DFT results

When the (100) surface of ZrPd6Au2 (space group C2/m) (8.4 Å film) is calculated with DFT-r2SCAN, the electronic DOS in a window of about ±0.2 eV centered on the Fermi energy is 0.522 states/eV per atom.